[r²SCAN] BiGaO3 in R-3c: formation energy per atom = -1.63 eV atom⁻¹
[DFT-LDA] Re₅Fe in Cmmm (remark: doubtful: it includes the strain energy of another functional's geometry): formation energy per atom = 0.09 eV atom⁻¹
[GGA-PBEsol] Li₂NbO₃ in Immm: formation energy per atom = -2.46 eV atom⁻¹
[MS0] HgIn₄P₄Te in R3m: formation energy per atom = -0.21 eV atom⁻¹